Relaxed structures from a DFT study of these cases:
- C on O's site with added H near the interface of amorphous SiO2 on amorphous InGaZnO4
- C on O's site near the interface of amorphous SiO2 on amorphous InGaZnO4

They can include metastable forms and reference structures, such as a clean host or a free molecule. Learned potentials proposed many of the starting structures, and made any amorphous part.

A periodic cell (CGa20HIn20O149Si35Zn20, charge +7), relaxed in r2SCAN:
246
Lattice="11 0 0 0 11 0 0 0 26.3236" pbc="T T T"
O 6.849 4.415 0.015
O 4.655 10.121 0.003
Si 9.261 10.008 0.11
O 7.614 9.974 0.248
Zn 0.457 5.593 0.335
O 1.536 7.301 0.435
O 6.644 1.775 0.489
Zn 8.718 2.031 0.497
O 2.022 2.24 0.507
O 9.87 0.442 0.621
O 4.593 3.592 0.567
O 1.916 10.081 0.579
Ga 6.125 0.027 0.718
In 5.339 5.657 0.858
O 9.515 5.893 0.861
O 9.894 8.886 1.141
O 6.362 7.564 1.222
In 0.881 0.699 1.306
In 8.434 7.391 1.621
Ga 0.742 8.541 1.589
Zn 2.949 3.509 1.73
O 1.132 4.586 1.952
O 9.146 3.055 2.089
Zn 5.195 8.691 2.453
O 5.884 10.559 2.501
O 3.256 8.381 2.64
Ga 10.762 3.563 2.717
O 4.501 5.374 2.708
O 0.706 10.076 2.898
O 0.291 7.404 3.042
O 0.61 1.881 3.052
O 3.088 0.384 3.3
Zn 7.973 2.389 3.381
O 8.141 8.231 3.503
O 3.355 3.113 3.588
Zn 1.077 5.732 3.6
Ga 2.44 9.698 3.572
Zn 3.885 6.87 3.745
Zn 7.416 9.992 3.666
O 8.511 0.563 3.877
O 6.153 2.526 3.864
Ga 5.311 4.188 3.886
In 4.982 0.847 4.1
O 6.976 5.171 4.127
In 10.536 0.411 4.263
Ga 2.291 1.807 4.258
O 10.679 4.428 4.385
O 5.321 8.011 4.48
In 9.998 8.029 4.535
O 2.472 6.19 4.919
Zn 6.963 7.042 4.868
O 6.296 10.623 5.256
In 8.506 4.654 5.448
O 2.416 9.342 5.407
O 10.061 9.87 5.522
O 0.957 1.392 5.588
O 8.978 2.557 5.577
O 4.715 4.494 5.63
O 8.805 6.724 5.718
O 3.653 1.222 5.813
Zn 10.892 3.26 5.997
In 7.758 0.916 6.059
Ga 2.034 7.676 6.077
Zn 5.222 9.133 6.124
O 0.252 7.473 6.201
H 2.384 3.003 6.305
Ga 3.231 5.209 6.428
O 1.925 3.748 6.749
In 2.139 10.951 6.883
Ga 5.62 3.694 7.033
O 6.085 1.917 7.113
O 6.482 7.937 7.131
O 7.133 4.662 7.229
O 9.778 4.672 7.297
Ga 10.067 6.543 7.33
Zn 10.575 9.316 7.282
O 3.021 6.798 7.362
Ga 4.604 0.94 7.617
O 4.352 10.111 7.606
O 8.323 10.674 7.637
Ga 7.758 8.94 8.011
O 4.123 4.203 8.085
O 9.363 8.073 8.204
O 1.26 9.54 8.157
O 2.851 1.384 8.333
O 0.098 1.238 8.447
Ga 2.555 3.166 8.578
Ga 8.19 4.065 8.605
O 0.487 6.233 8.69
C 10.665 2.361 8.762
O 9.371 2.523 8.821
Zn 5.873 7.155 8.752
O 0.48 3.341 9.088
Zn 9.152 0.439 9.177
In 2.279 7.089 9.376
O 6.676 3.347 9.599
O 4.254 7.815 9.617
O 4.997 0.807 9.656
O 6.908 9.035 9.703
Ga 10.718 5.02 9.785
In 4.779 9.742 9.845
O 8.885 5.157 9.936
Zn 4.954 4.4 9.951
Zn 1 9.75 10.105
Ga 6.473 1.646 10.287
O 3.196 3.183 10.336
O 6.152 6.128 10.435
O 3.425 5.707 10.584
O 10.28 10.562 10.611
O 7.905 0.619 10.684
In 2.984 1.228 10.926
O 2.86 10.2 10.865
O 1.369 8.073 11.068
In 8.345 9.53 11.238
Ga 7.834 5.973 11.282
O 0.551 5.123 11.383
Ga 4.656 6.873 11.423
O 9.744 2.718 11.642
Zn 2.424 4.415 11.615
O 8.847 7.433 11.744
Ga 10.484 1.034 11.875
O 1.207 1.665 11.982
O 5.994 2.203 12.014
O 4.828 8.619 12.119
In 7.933 2.938 12.505
In 0.222 6.986 12.466
O 7.324 4.881 12.679
O 3.659 1.278 12.929
Zn 10.966 3.911 12.861
In 2.756 9.094 12.858
O 4.415 5.861 13.077
O 7.615 9.512 13.172
O 9.851 0.048 13.303
Si 5.197 1.576 13.368
O 2.211 4.411 13.5
O 2.143 7.103 13.535
O 5.907 0.173 13.722
O 10.182 5.585 13.667
O 10.462 8.5 13.674
Ga 5.768 9.188 13.72
Zn 8.553 7.872 13.759
O 1.353 10.393 13.8
Si 2.984 5.772 13.983
In 1.843 1.621 14.084
In 5.755 4.686 14.217
Si 10.802 10.003 14.15
Zn 7.832 0.171 14.291
O 8.292 2.068 14.341
O 10.921 2.611 14.27
O 5.33 2.745 14.423
O 6.575 7.628 14.495
O 4.059 9.253 14.593
Si 9.591 2.606 15.214
Si 9.84 5.561 15.267
O 3.586 5.639 15.479
O 8.744 6.783 15.509
O 9.207 4.121 15.613
O 10.339 10.15 15.69
Si 7.092 6.815 15.835
O 6.589 5.316 15.872
O 2.28 2.014 15.963
O 0.175 5.799 16.102
Si 4.053 9.688 16.202
O 5.432 10.535 16.308
O 9.821 1.618 16.444
O 7.928 10.844 16.445
O 2.752 10.533 16.593
Si 9.544 0.058 16.776
O 4.453 3.711 17.003
Si 3.66 5.103 17.059
Si 2.498 1.036 17.221
O 6.703 7.58 17.176
O 4.207 8.425 17.165
Si 6.518 0.178 17.308
O 6.31 1.773 17.394
O 2.148 4.964 17.6
Si 0.646 5.571 17.642
Si 4.992 2.545 17.982
O 4.554 6.077 17.989
Si 5.274 7.516 17.982
O 3.808 1.443 18.091
O 1.225 1.026 18.201
O 0.657 7.046 18.293
O 9.946 10.742 18.278
O 10.601 4.591 18.404
O 6.505 10.497 18.759
Si 10.92 0.779 19.111
O 10.016 2.115 19.285
O 5.402 3.156 19.421
O 5.71 8.063 19.437
Si 10.313 3.644 19.697
O 2.665 8.13 19.676
Si 1.196 7.441 19.756
Si 5.903 9.596 19.969
O 3.134 4.107 20.32
O 4.403 9.992 20.445
O 0.336 0.138 20.518
O 0.201 8.489 20.478
O 0.647 3.551 20.586
O 9.099 4.241 20.637
O 1.321 6.083 20.62
Si 4.693 3.904 20.652
O 5.292 5.393 20.914
Si 1.771 4.594 21.014
Si 3.362 8.861 20.953
O 6.829 9.724 21.277
Si 0.643 9.792 21.344
O 2.199 9.63 21.772
O 4.043 7.678 21.863
O 4.848 3.041 22.023
Si 4.995 6.406 22.13
Si 8.763 3.994 22.191
O 7.43 3.14 22.442
O 1.922 4.572 22.622
O 6.439 6.963 22.592
O 6.071 0.854 22.721
O 10.818 9.848 22.72
Si 6.76 10.398 22.756
Si 6.049 2.437 22.907
O 10.059 3.313 22.879
O 8.886 8.043 22.966
O 8.537 5.387 23.131
O 8.314 10.634 23.187
Si 7.847 6.882 23.315
O 4.349 5.51 23.367
Si 9.439 9.512 23.413
Si 2.925 4.861 23.816
O 6.009 9.485 23.849
Si 10.494 3.206 24.42
O 5.782 2.762 24.503
O 0.67 2.109 24.628
O 2.989 3.445 24.655
O 2.275 6.025 24.777
O 2.856 8.818 24.916
O 2.895 0.656 24.98
O 7.555 6.902 24.957
O 9.756 9.51 25.012
O 10.823 4.673 25.08
Si 2.199 2.138 25.188
O 9.068 2.91 25.208
In 8.669 5.059 25.475
In 5.987 8.349 25.465
Si 2.725 7.338 25.594
Si 3.085 10.219 25.73
Si 5.903 3.079 26.059
O 4.287 7.069 26.06

A periodic cell (CGa20HIn20O149Si35Zn20, charge +7), relaxed in r2SCAN:
246
Lattice="11 0 0 0 11 0 0 0 26.3236" pbc="T T T"
O 4.725 10.112 0.009
Si 9.396 10.037 0.103
O 7.754 9.968 0.297
Zn 8.855 2.006 0.427
Zn 0.456 5.611 0.355
O 1.592 7.281 0.419
O 6.743 1.759 0.512
O 2.07 2.27 0.53
O 10.009 0.46 0.629
O 4.66 3.528 0.623
O 1.984 10.094 0.595
Ga 6.231 10.99 0.689
O 9.524 5.939 0.829
In 5.365 5.627 0.858
O 10.032 8.897 1.103
O 6.351 7.565 1.169
In 1.015 0.724 1.412
In 8.445 7.503 1.459
Ga 0.868 8.55 1.592
Zn 2.968 3.497 1.795
O 9.148 3.102 2.012
O 1.111 4.568 1.963
Zn 5.234 8.696 2.435
O 5.996 10.543 2.482
O 3.271 8.418 2.614
Ga 10.752 3.542 2.747
O 4.461 5.374 2.679
O 0.779 10.064 2.917
Zn 7.782 2.417 3.041
O 0.362 7.415 3.028
O 0.576 1.901 3.112
O 3.115 0.434 3.323
O 8.173 8.282 3.375
Zn 1.115 5.734 3.544
Ga 2.508 9.729 3.614
O 3.326 3.178 3.675
Zn 3.856 6.883 3.722
Zn 7.58 10.077 3.657
O 6.096 2.504 3.787
Ga 5.224 4.159 3.878
O 8.568 0.769 3.957
In 5.051 0.749 4.066
O 6.96 5.121 4.068
In 10.642 0.345 4.27
O 10.57 4.474 4.387
O 5.319 8.005 4.427
Ga 2.455 1.829 4.54
In 9.993 7.99 4.467
Zn 6.966 7.053 4.669
O 2.466 6.156 4.9
H 9.311 2.403 4.989
O 6.369 10.544 5.232
O 2.516 9.256 5.417
In 8.437 4.755 5.493
O 9.91 9.84 5.451
O 1.107 1.076 5.594
O 4.772 4.548 5.632
O 8.709 6.83 5.671
O 3.824 1.161 5.807
O 8.914 2.635 5.837
In 7.733 0.869 6.097
Ga 2.016 7.614 6.073
Zn 5.221 9.085 6.112
Zn 0.186 4.072 6.189
O 0.224 7.47 6.155
Ga 3.227 5.148 6.428
O 1.931 3.859 6.801
In 2.222 10.818 6.925
Ga 5.628 3.669 7.01
O 6.137 1.899 7.157
O 6.434 7.941 7.187
Zn 10.475 9.448 7.241
O 7.137 4.638 7.271
O 9.766 4.861 7.256
Ga 10.029 6.694 7.372
O 3.012 6.765 7.361
Ga 4.628 0.926 7.636
O 4.358 10.087 7.61
O 8.351 10.663 7.661
O 4.179 4.148 8.074
Ga 7.688 8.959 8.055
O 9.327 8.166 8.234
O 1.162 9.505 8.153
O 2.848 1.331 8.308
Ga 2.533 3.131 8.411
O 10.997 1.251 8.61
O 9.249 2.554 8.728
Ga 8.06 4.045 8.723
O 0.419 6.331 8.732
C 10.547 2.402 8.777
Zn 5.806 7.123 8.76
O 0.344 3.397 9.032
Zn 9.149 0.431 9.223
In 2.258 7.07 9.375
O 4.21 7.809 9.636
O 4.98 0.792 9.658
O 6.599 3.343 9.689
Ga 10.666 5.058 9.767
O 6.871 9.068 9.75
In 4.749 9.729 9.898
Zn 4.86 4.37 9.95
O 8.832 5.176 9.95
Zn 0.952 9.707 10.106
O 3.06 3.176 10.231
Ga 6.44 1.618 10.325
O 6.118 6.133 10.448
O 3.397 5.684 10.59
O 7.895 0.625 10.709
O 10.246 10.51 10.668
O 2.815 10.204 10.846
In 2.903 1.235 10.865
O 1.372 8.06 11.101
Ga 7.785 5.982 11.314
In 8.326 9.522 11.268
O 0.495 5.125 11.371
Ga 4.622 6.856 11.435
O 9.699 2.701 11.624
Zn 2.349 4.378 11.567
O 8.814 7.429 11.767
Ga 10.445 1.018 11.889
O 1.158 1.673 11.978
O 5.97 2.187 12.042
O 4.79 8.615 12.121
In 7.902 2.936 12.51
In 0.198 6.975 12.481
O 7.288 4.875 12.701
Zn 10.918 3.897 12.839
O 3.618 1.269 12.874
In 2.715 9.081 12.852
O 4.391 5.848 13.079
O 7.582 9.514 13.195
O 9.818 0.057 13.338
Si 5.141 1.559 13.367
O 2.188 4.382 13.465
O 2.113 7.078 13.551
O 5.854 0.162 13.736
O 10.154 5.571 13.672
O 10.436 8.502 13.674
Ga 5.733 9.177 13.729
Zn 8.53 7.877 13.778
O 1.327 10.394 13.792
Si 2.955 5.741 13.968
In 1.824 1.638 14.058
In 5.71 4.655 14.23
Si 10.782 10.002 14.158
Zn 7.787 0.178 14.3
O 10.887 2.612 14.264
O 8.251 2.077 14.352
O 5.24 2.724 14.431
O 6.545 7.611 14.49
O 4.024 9.235 14.598
Si 9.563 2.602 15.217
Si 9.818 5.553 15.273
O 3.562 5.589 15.465
O 8.719 6.773 15.513
O 9.191 4.115 15.634
O 10.342 10.132 15.706
Si 7.064 6.796 15.828
O 2.299 2.008 15.933
O 6.569 5.296 15.869
O 0.158 5.803 16.1
Si 4.029 9.671 16.204
O 5.419 10.502 16.316
O 9.798 1.605 16.438
O 7.918 10.824 16.438
O 2.736 10.526 16.597
Si 9.533 0.045 16.774
O 4.456 3.696 17.011
Si 3.644 5.076 17.052
Si 2.49 1.039 17.2
O 6.673 7.564 17.166
O 4.175 8.409 17.17
Si 6.51 0.152 17.304
O 6.299 1.746 17.39
O 2.131 4.925 17.59
Si 0.639 5.554 17.634
Si 4.989 2.525 17.985
O 4.526 6.062 17.983
Si 5.249 7.5 17.977
O 3.791 1.437 18.092
O 1.2 1.051 18.158
O 0.679 7.019 18.302
O 9.934 10.739 18.279
O 10.584 4.583 18.392
O 6.521 10.476 18.759
Si 10.92 0.779 19.093
O 10.009 2.107 19.294
O 5.418 3.131 19.423
O 5.701 8.044 19.43
Si 10.319 3.637 19.687
O 2.69 8.105 19.678
Si 1.22 7.419 19.761
Si 5.915 9.574 19.963
O 3.171 4.114 20.32
O 4.42 9.985 20.439
O 0.381 0.132 20.482
O 0.676 3.542 20.545
O 0.225 8.479 20.466
O 9.117 4.242 20.638
O 1.344 6.073 20.649
Si 4.729 3.901 20.652
O 5.343 5.39 20.905
Si 3.386 8.849 20.947
Si 1.795 4.574 21.006
O 6.841 9.69 21.275
Si 0.672 9.789 21.316
O 2.222 9.617 21.764
O 4.08 7.676 21.862
O 4.892 3.053 22.035
Si 5.029 6.4 22.119
Si 8.8 3.999 22.195
O 7.475 3.14 22.478
O 1.948 4.501 22.615
O 6.461 6.966 22.62
O 6.102 0.852 22.677
O 10.84 9.866 22.683
Si 6.787 10.397 22.738
Si 6.087 2.429 22.914
O 10.123 3.341 22.857
O 8.917 8.053 22.973
O 8.572 5.395 23.133
O 8.339 10.64 23.164
O 4.373 5.499 23.344
Si 7.884 6.888 23.321
Si 9.473 9.529 23.395
Si 2.944 4.865 23.796
O 6.04 9.521 23.866
Si 10.56 3.225 24.397
O 5.817 2.7 24.524
O 0.737 2.134 24.621
O 3.035 3.488 24.697
O 2.267 6.075 24.676
O 2.921 8.834 24.927
O 2.962 0.683 25.016
O 7.592 6.913 24.963
O 9.831 9.559 24.982
O 10.864 4.681 25.086
Si 2.254 2.164 25.214
O 9.116 2.91 25.152
In 5.94 8.289 25.4
In 8.703 5.046 25.468
Si 2.747 7.331 25.553
Si 3.148 10.235 25.747
O 4.302 6.999 26.005
Si 5.954 3.044 26.076
O 6.877 4.405 26.316

A periodic cell (CGa20HIn20O149Si35Zn20, charge +7), relaxed in r2SCAN:
246
Lattice="11 0 0 0 11 0 0 0 26.3236" pbc="T T T"
O 6.887 4.417 0.004
O 4.703 10.15 0.042
Si 9.329 10.037 0.109
Zn 0.495 5.622 0.34
O 7.683 9.995 0.279
O 6.717 1.787 0.515
Zn 8.803 2.045 0.454
O 1.584 7.327 0.467
O 9.947 0.472 0.604
O 2.02 2.27 0.566
O 4.642 3.576 0.592
O 1.964 10.125 0.661
Ga 6.189 0.038 0.75
In 5.388 5.665 0.834
O 9.555 5.93 0.856
O 9.984 8.931 1.139
O 6.415 7.577 1.209
In 0.904 0.735 1.422
In 8.5 7.453 1.6
Ga 0.83 8.606 1.618
Zn 2.996 3.53 1.774
O 1.183 4.63 1.965
O 9.26 3.061 2.053
Zn 5.253 8.688 2.459
O 5.954 10.559 2.531
O 4.571 5.383 2.688
O 3.303 8.417 2.659
Ga 10.831 3.605 2.766
O 0.756 10.146 3
O 0.331 7.505 3.076
O 0.716 1.967 3.164
Zn 7.956 2.396 3.192
O 3.207 0.405 3.465
O 8.209 8.286 3.48
O 3.442 3.131 3.635
Zn 1.071 5.816 3.573
Ga 2.498 9.73 3.626
Zn 3.901 6.86 3.726
Zn 7.507 10.046 3.664
O 8.584 0.64 3.843
O 6.199 2.525 3.785
Ga 5.367 4.187 3.861
O 7.106 5.076 4.105
In 5.107 0.836 4.165
Ga 2.384 1.869 4.363
O 10.719 4.519 4.399
O 5.431 7.921 4.41
In 10.618 0.617 4.456
In 10.034 8.185 4.553
Zn 7.075 6.959 4.788
O 2.494 6.144 4.884
O 6.4 10.615 5.339
In 8.654 4.602 5.439
O 2.617 9.227 5.423
O 9.461 2.439 5.647
O 4.782 4.544 5.587
O 9.922 10.035 5.649
O 1.289 1.114 5.651
O 8.886 6.749 5.652
In 8.091 0.848 6.033
Zn 5.338 8.969 6.046
O 3.993 1.214 6.076
Ga 2.104 7.586 6.07
Zn 0.107 3.553 6.186
O 0.302 7.617 6.2
Ga 3.198 5.068 6.377
Ga 5.706 3.639 6.904
O 1.898 3.819 6.87
In 2.52 10.795 6.901
O 6.487 1.966 6.99
O 7.19 4.659 7.152
O 6.531 7.838 7.158
O 9.828 4.781 7.288
Ga 10.062 6.644 7.287
Zn 10.715 9.376 7.298
Ga 5.253 0.664 7.378
O 3.064 6.685 7.351
O 4.516 9.969 7.563
O 8.01 10.713 7.768
O 4.268 4.017 8.024
Ga 7.729 8.91 8.054
O 9.398 8.185 8.165
O 1.383 9.519 8.211
Ga 2.676 3.074 8.382
O 10.815 1.222 8.506
H 1.302 1.192 8.573
O 2.315 1.245 8.567
Ga 8.053 4.105 8.647
O 9.115 2.534 8.743
O 0.426 6.349 8.702
Zn 5.782 7.142 8.742
C 10.397 2.392 8.782
O 0.221 3.313 9.116
Zn 9.033 0.365 9.228
O 5.044 0.815 9.335
In 2.253 7.116 9.327
O 4.201 7.854 9.622
O 6.613 3.379 9.653
Ga 10.646 5.062 9.699
O 6.869 9.002 9.755
Zn 4.884 4.38 9.921
O 8.812 5.219 9.904
In 4.774 9.771 9.895
Zn 0.974 9.732 10.142
Ga 6.41 1.64 10.215
O 3.12 3.168 10.222
O 6.091 6.129 10.427
O 3.379 5.699 10.525
O 10.222 10.521 10.639
O 7.811 0.608 10.748
O 2.883 10.254 10.885
In 2.82 1.279 10.952
O 1.389 8.088 11.113
O 0.455 5.125 11.33
Ga 7.765 5.967 11.287
In 8.288 9.506 11.294
Ga 4.596 6.863 11.399
Zn 2.324 4.415 11.514
O 9.594 2.689 11.626
O 8.785 7.42 11.771
Ga 10.368 1.026 11.882
O 5.831 2.15 11.921
O 1.073 1.708 11.986
O 4.778 8.604 12.121
In 7.77 2.881 12.488
In 0.186 6.968 12.459
O 7.261 4.854 12.668
Zn 10.823 3.89 12.771
O 3.541 1.323 12.944
In 2.703 9.073 12.867
O 4.36 5.846 13.039
O 7.56 9.494 13.232
O 9.78 0.035 13.318
Si 5.101 1.562 13.326
O 2.173 4.37 13.42
O 2.088 7.067 13.547
O 5.809 0.155 13.67
O 10.136 5.573 13.662
O 10.425 8.493 13.661
Ga 5.712 9.15 13.726
Zn 8.52 7.851 13.779
O 1.301 10.405 13.775
Si 2.932 5.724 13.939
In 1.748 1.676 14.093
Si 10.758 9.997 14.142
O 10.838 2.638 14.242
In 5.7 4.708 14.213
Zn 7.729 0.168 14.314
O 8.219 2.054 14.329
O 5.36 2.739 14.35
O 6.51 7.57 14.483
O 4.01 9.224 14.603
Si 9.515 2.603 15.195
Si 9.797 5.543 15.261
O 3.557 5.566 15.431
O 8.701 6.769 15.51
O 9.143 4.114 15.615
O 10.319 10.135 15.69
Si 7.047 6.787 15.833
O 6.551 5.286 15.883
O 2.247 2.034 15.964
O 0.131 5.781 16.101
Si 4.016 9.688 16.202
O 5.404 10.527 16.29
O 9.777 1.61 16.416
O 7.896 10.828 16.436
O 2.72 10.546 16.577
Si 9.514 0.05 16.761
O 4.442 3.69 16.995
Si 3.633 5.073 17.029
Si 2.466 1.045 17.213
O 6.657 7.575 17.16
O 4.168 8.443 17.189
Si 6.489 0.157 17.304
O 6.284 1.75 17.404
O 2.123 4.931 17.57
Si 0.625 5.548 17.633
Si 4.969 2.53 17.988
O 4.51 6.071 17.951
Si 5.234 7.508 17.976
O 3.775 1.439 18.092
O 1.19 1.027 18.187
O 0.659 7.017 18.297
O 9.911 10.744 18.267
O 10.587 4.573 18.407
O 6.485 10.464 18.748
Si 10.892 0.771 19.102
O 9.994 2.107 19.294
O 5.38 3.146 19.425
O 5.686 8.036 19.436
Si 10.305 3.633 19.704
O 2.663 8.098 19.684
Si 1.191 7.416 19.761
Si 5.889 9.57 19.966
O 3.126 4.097 20.347
O 4.393 9.976 20.439
O 0.322 0.122 20.5
O 0.196 8.474 20.468
O 0.643 3.538 20.591
O 9.095 4.239 20.643
O 1.307 6.068 20.644
Si 4.689 3.898 20.663
O 5.286 5.392 20.913
Si 1.76 4.58 21.037
Si 3.355 8.845 20.953
O 6.818 9.706 21.272
Si 0.637 9.78 21.329
O 2.192 9.621 21.762
O 4.043 7.676 21.875
O 4.867 3.046 22.039
Si 4.996 6.402 22.133
Si 8.777 3.996 22.201
O 7.453 3.134 22.469
O 1.919 4.558 22.649
O 6.442 6.957 22.593
O 6.078 0.851 22.704
O 10.821 9.845 22.708
Si 6.764 10.395 22.745
Si 6.066 2.431 22.918
O 10.094 3.337 22.873
O 8.887 8.047 22.96
O 8.549 5.393 23.132
O 8.319 10.635 23.17
Si 7.852 6.883 23.311
O 4.353 5.506 23.372
Si 9.443 9.515 23.404
Si 2.924 4.881 23.836
O 6.02 9.492 23.854
Si 10.533 3.238 24.413
O 5.803 2.73 24.522
O 0.699 2.138 24.648
O 2.994 3.489 24.716
O 2.286 6.078 24.769
O 2.926 0.695 25.05
O 7.57 6.91 24.954
O 2.881 8.866 24.97
O 9.77 9.522 25.001
O 10.858 4.702 25.082
Si 2.212 2.171 25.246
O 9.094 2.945 25.18
In 8.706 5.086 25.476
In 6.016 8.364 25.472
Si 2.755 7.369 25.612
Si 3.124 10.258 25.794
Si 5.945 3.071 26.073
O 4.32 7.081 26.057

A periodic cell (CGa20In20O149Si35Zn20, charge +6), relaxed in r2SCAN:
245
Lattice="11 0 0 0 11 0 0 0 26.3236" pbc="T T T"
O 6.85 4.432 0.005
Si 9.306 10.04 0.106
O 7.655 10.004 0.236
Zn 0.458 5.62 0.363
O 6.687 1.794 0.518
Zn 8.788 2.044 0.488
O 2.02 2.268 0.546
O 1.554 7.332 0.455
O 9.93 0.466 0.614
O 4.612 3.582 0.607
O 1.954 10.129 0.619
Ga 6.168 0.041 0.733
O 9.519 5.928 0.843
In 5.352 5.67 0.865
O 9.932 8.915 1.129
O 6.393 7.578 1.216
In 0.928 0.724 1.431
In 8.474 7.429 1.633
Ga 0.775 8.581 1.627
Zn 2.94 3.514 1.789
O 1.124 4.608 1.968
O 9.16 3.114 2.063
Zn 5.244 8.675 2.498
O 5.938 10.544 2.503
O 4.523 5.412 2.709
O 3.283 8.432 2.671
Ga 10.771 3.574 2.765
O 0.722 10.089 2.948
O 0.247 7.417 3.025
O 0.609 1.93 3.126
Zn 7.899 2.418 3.237
O 3.102 0.456 3.346
O 8.156 8.252 3.501
O 3.364 3.188 3.649
Zn 1.053 5.767 3.602
Ga 2.467 9.759 3.606
Zn 7.503 10.029 3.687
O 6.133 2.521 3.838
Zn 3.879 6.888 3.767
O 8.517 0.654 3.856
Ga 5.278 4.184 3.891
In 5.048 0.786 4.096
O 7.013 5.108 4.133
In 10.534 0.57 4.393
O 10.671 4.472 4.413
Ga 2.443 1.872 4.5
O 5.363 7.99 4.476
In 10.006 8.088 4.545
O 2.448 6.206 4.895
Zn 6.985 6.986 4.872
O 6.375 10.605 5.271
In 8.584 4.608 5.437
O 2.474 9.325 5.427
O 10.006 9.935 5.536
O 4.72 4.587 5.616
O 1.07 1.307 5.667
O 9.196 2.51 5.678
O 8.828 6.718 5.691
O 3.782 1.174 5.816
In 7.814 0.962 6.072
Zn 0.056 3.432 6.136
Ga 2.047 7.661 6.086
Zn 5.255 9.123 6.112
O 0.253 7.535 6.206
Ga 3.134 5.131 6.396
O 1.836 3.875 6.841
In 2.204 10.895 6.916
Ga 5.628 3.717 6.969
O 6.135 1.941 7.097
O 6.484 7.913 7.13
O 7.168 4.633 7.184
Ga 10.046 6.597 7.325
O 3.029 6.763 7.348
Zn 10.578 9.355 7.278
O 9.778 4.738 7.353
Ga 4.659 0.947 7.61
O 4.393 10.105 7.601
O 8.27 10.695 7.667
Ga 7.727 8.957 8.005
O 4.182 4.153 8.059
O 9.344 8.123 8.191
O 1.262 9.511 8.178
O 2.876 1.343 8.327
Ga 2.546 3.149 8.403
O 0.048 1.202 8.63
Ga 8.173 4.064 8.602
O 0.437 6.334 8.725
Zn 5.842 7.131 8.732
C 10.595 2.351 8.829
O 9.299 2.502 8.782
O 0.391 3.335 9.116
Zn 9.153 0.402 9.196
In 2.279 7.081 9.348
O 5.023 0.805 9.63
O 6.68 3.358 9.632
O 4.242 7.814 9.61
Ga 10.695 5.035 9.729
O 6.886 9.031 9.704
In 4.771 9.742 9.833
Zn 4.91 4.366 9.909
O 8.863 5.148 9.944
Zn 0.989 9.726 10.114
O 3.106 3.188 10.227
Ga 6.487 1.643 10.271
O 6.137 6.123 10.424
O 3.417 5.699 10.569
O 7.91 0.615 10.712
O 10.253 10.483 10.655
In 2.94 1.243 10.832
O 2.859 10.209 10.837
O 1.403 8.069 11.1
In 8.324 9.498 11.226
Ga 7.811 5.96 11.27
O 0.514 5.124 11.351
Ga 4.644 6.857 11.406
Zn 2.377 4.394 11.543
O 9.743 2.682 11.621
O 8.826 7.415 11.749
Ga 10.462 0.989 11.869
O 1.183 1.621 11.958
O 5.986 2.198 12.001
O 4.811 8.601 12.11
In 7.928 2.925 12.451
In 0.212 6.968 12.453
O 7.324 4.866 12.678
Zn 10.949 3.892 12.815
In 2.733 9.067 12.819
O 3.64 1.279 12.854
O 4.411 5.846 13.068
O 7.597 9.503 13.163
O 9.843 0.046 13.338
Si 5.167 1.564 13.33
O 2.211 4.373 13.445
O 2.127 7.068 13.535
O 5.877 0.163 13.7
O 10.18 5.562 13.66
O 10.448 8.482 13.668
Ga 5.747 9.178 13.702
Zn 8.539 7.864 13.751
O 1.346 10.368 13.794
In 1.841 1.616 14.03
Si 2.972 5.734 13.952
Zn 7.814 0.175 14.246
O 10.914 2.612 14.249
In 5.75 4.645 14.181
Si 10.798 9.981 14.154
O 8.272 2.073 14.308
O 5.273 2.719 14.408
O 6.56 7.626 14.491
O 4.037 9.24 14.575
Si 9.578 2.592 15.181
Si 9.827 5.538 15.253
O 3.551 5.593 15.46
O 8.724 6.755 15.493
O 9.196 4.101 15.611
O 10.341 10.112 15.7
O 6.555 5.297 15.846
Si 7.072 6.791 15.814
O 2.283 1.974 15.919
O 0.153 5.782 16.104
Si 4.037 9.667 16.18
O 5.411 10.522 16.293
O 9.806 1.596 16.407
O 7.913 10.83 16.422
O 2.734 10.498 16.596
Si 9.529 0.04 16.753
O 4.44 3.69 17.006
Si 3.642 5.079 17.039
O 4.205 8.404 17.143
Si 2.483 1.013 17.189
O 6.696 7.542 17.169
Si 6.505 0.16 17.285
O 6.293 1.753 17.391
O 2.133 4.935 17.596
Si 0.635 5.55 17.637
Si 4.972 2.519 17.979
O 4.53 6.059 17.972
Si 5.263 7.492 17.965
O 3.784 1.421 18.077
O 1.201 1.022 18.162
O 0.657 7.024 18.291
O 9.918 10.741 18.264
O 10.59 4.581 18.415
O 6.502 10.473 18.736
Si 10.908 0.769 19.086
O 10.013 2.106 19.284
O 5.38 3.119 19.426
O 5.697 8.046 19.421
Si 10.302 3.633 19.705
Si 1.202 7.422 19.749
O 2.666 8.118 19.661
Si 5.899 9.581 19.949
O 3.119 4.058 20.341
O 4.4 9.983 20.424
O 0.342 0.118 20.484
O 0.203 8.469 20.469
O 0.631 3.548 20.605
O 9.082 4.221 20.642
O 1.339 6.069 20.62
Si 4.682 3.874 20.66
O 5.266 5.373 20.9
Si 3.364 8.85 20.936
Si 1.766 4.577 21.031
O 6.823 9.725 21.257
Si 0.644 9.78 21.324
O 4.047 7.672 21.848
O 2.2 9.62 21.753
O 4.861 3.03 22.04
Si 4.996 6.396 22.115
Si 8.764 3.992 22.205
O 7.439 3.127 22.475
O 6.453 6.945 22.539
O 1.924 4.574 22.64
O 6.071 0.841 22.737
O 10.819 9.845 22.697
Si 6.765 10.386 22.744
Si 6.055 2.424 22.934
O 10.076 3.333 22.883
O 8.888 8.045 22.963
O 8.54 5.393 23.125
O 8.321 10.634 23.159
Si 7.841 6.886 23.302
O 4.355 5.514 23.363
Si 9.445 9.515 23.404
Si 2.924 4.891 23.833
O 6.038 9.443 23.826
Si 10.516 3.241 24.426
O 5.783 2.741 24.53
O 0.691 2.148 24.637
O 2.99 3.494 24.701
O 2.281 6.085 24.759
O 7.537 6.905 24.936
O 2.871 8.863 24.945
O 2.917 0.701 25.011
O 9.773 9.535 24.997
O 10.837 4.709 25.083
Si 2.207 2.175 25.232
O 9.082 2.94 25.2
In 8.672 5.081 25.477
In 6.001 8.371 25.488
Si 2.736 7.376 25.611
Si 3.108 10.263 25.762
Si 5.916 3.082 26.086
O 4.297 7.087 26.067
O 4.693 10.16 26.319
